Calculated properties

Formula & Theory & Remark & Refractive index at 633 nm \\
\hline
In$_{2}$O$_{3}$/Al$_{2}$O$_{3}$-doped ZnO glass (8 mol% In$_{2}$O$_{3}$ and 5.7 mol% Al$_{2}$O$_{3}$) & r2SCAN with HSE06's shift & a learned potential made the glass & 2.037 \\
Si$_{0.57}$H$_{0.43}$ glass (ρ = 1.748 g/cm³) & r2SCAN with HSE06's shift & a learned potential made the glass; this method failed a lab check: refractive index & 2.885 \\
amorphous B53N26Si21 at 2.115 g/cm³ & r2SCAN with HSE06's shift & a learned potential made the glass; this method failed a lab check: refractive index & 3.062 \\
amorphous Sn66Ga21Zn13 oxide & r2SCAN with HSE06's shift & a learned potential made the glass & 2.052 \\
ZnO-In$_{2}$O$_{3}$-SiO$_{2}$-MgO glass (17.2 mol% SiO$_{2}$, 14.9 mol% In$_{2}$O$_{3}$ and 14.9 mol% MgO, balance ZnO) & r2SCAN with HSE06's shift & a learned potential made the glass & 1.919 \\
amorphous Sn54Ga36Zn10 oxide & r2SCAN with HSE06's shift & a learned potential made the glass & 2.017 \\
amorphous In37Sn30Si22Zn11 oxide & r2SCAN with HSE06's shift & a learned potential made the glass & 1.940 \\
Ga$_{2}$O$_{3}$-SnO$_{2}$-ZnO glass (33.3 mol% Ga$_{2}$O$_{3}$ and 28 mol% ZnO, balance SnO$_{2}$) & r2SCAN with HSE06's shift & a learned potential made the glass & 1.991 \\
In$_{2}$O$_{3}$-MgO-SnO$_{2}$-ZnO glass (29.2 mol% MgO, 22.2 mol% SnO$_{2}$ and 9.7 mol% ZnO, balance In$_{2}$O$_{3}$) & r2SCAN with HSE06's shift & a learned potential made the glass & 2.062 \\
In$_{2}$O$_{3}$-Al$_{2}$O$_{3}$-SnO$_{2}$-ZnO glass (21.3 mol% SnO$_{2}$, 14.8 mol% ZnO and 13.9 mol% Al$_{2}$O$_{3}$, balance In$_{2}$O$_{3}$) & r2SCAN with HSE06's shift & a learned potential made the glass & 2.046 \\
amorphous Sn45Ge26In18Ga11 oxide & r2SCAN with HSE06's shift & a learned potential made the glass & 2.017 \\
ZnO-Ga$_{2}$O$_{3}$-HfO$_{2}$ glass (17.6 mol% Ga$_{2}$O$_{3}$ and 12.9 mol% HfO$_{2}$, balance ZnO) & r2SCAN with HSE06's shift & a learned potential made the glass & 1.994 \\
SnO$_{2}$-In$_{2}$O$_{3}$-MgO glass (24.2 mol% In$_{2}$O$_{3}$ and 23.6 mol% MgO, balance SnO$_{2}$) & r2SCAN with HSE06's shift & a learned potential made the glass & 2.038 \\
ZnO-HfO$_{2}$-SnO$_{2}$ glass (30 mol% HfO$_{2}$ and 7 mol% SnO$_{2}$, balance ZnO) & r2SCAN with HSE06's shift & a learned potential made the glass & 2.047 \\
amorphous Bi39Hf31Te30 oxide & r2SCAN with HSE06's shift & a learned potential made the glass & 2.350 \\
In$_{2}$O$_{3}$-SnO$_{2}$-Ga$_{2}$O$_{3}$-ZnO glass (26 mol% ZnO, 21.2 mol% In$_{2}$O$_{3}$ and 15.8 mol% Ga$_{2}$O$_{3}$, balance SnO$_{2}$) & r2SCAN with HSE06's shift & a learned potential made the glass & 2.060 \\
amorphous N50Si50 at 2.738 g/cm³ & r2SCAN with HSE06's shift & a learned potential made the glass; this method failed a lab check: refractive index & 2.425 \\
amorphous In59Sn36Hf5 oxide & r2SCAN with HSE06's shift & a learned potential made the glass & 2.110 \\
Si$_{0.33}$B$_{0.26}$N$_{0.19}$H$_{0.22}$ glass (ρ = 2.500 g/cm³) & r2SCAN with HSE06's shift & a learned potential made the glass; this method failed a lab check: refractive index & 2.908 \\
amorphous H39B37Si24 at 2.020 g/cm³ & r2SCAN with HSE06's shift & a learned potential made the glass; this method failed a lab check: refractive index & 3.251 \\
Sn$_{0.77}$Zr$_{0.23}$O$_{2}$ glass & r2SCAN with HSE06's shift & a learned potential made the glass & 2.074 \\
In$_{0.7}$Zn$_{0.18}$Sn$_{0.12}$O$_{1.47}$ glass & r2SCAN with HSE06's shift & a learned potential made the glass & 2.140 \\
Ga$_{2}$O$_{3}$-doped ZnO glass (13.6 mol% Ga$_{2}$O$_{3}$) & r2SCAN with HSE06's shift & a learned potential made the glass & 2.002 \\
SnO$_{2}$-Ga$_{2}$O$_{3}$-ZnO glass (19 mol% Ga$_{2}$O$_{3}$ and 13.1 mol% ZnO, balance SnO$_{2}$) & r2SCAN with HSE06's shift & a learned potential made the glass & 2.025 \\
amorphous Al88La6Y6 oxynitride with 29% N & r2SCAN with HSE06's shift & a learned potential made the glass & 1.848 \\
amorphous In72Ga21Ge7 oxide & r2SCAN with HSE06's shift & a learned potential made the glass & 2.066 \\
amorphous B52H33Si15 at 1.622 g/cm³ & r2SCAN with HSE06's shift & a learned potential made the glass; this method failed a lab check: refractive index & 2.758 \\
In$_{2}$O$_{3}$-SiO$_{2}$ glass (29.1 mol% SiO$_{2}$, balance In$_{2}$O$_{3}$) & r2SCAN with HSE06's shift & a learned potential made the glass & 2.011 \\
Sn$_{0.72}$Ga$_{0.18}$In$_{0.1}$O$_{1.86}$ glass & r2SCAN with HSE06's shift & a learned potential made the glass & 2.062 \\
In$_{2}$O$_{3}$-SiO$_{2}$ glass (26.1 mol% SiO$_{2}$, balance In$_{2}$O$_{3}$) & r2SCAN with HSE06's shift & a learned potential made the glass & 2.015 \\
Zn$_{0.7}$In$_{0.3}$O$_{1.15}$ glass & r2SCAN with HSE06's shift & a learned potential made the glass & 2.150 \\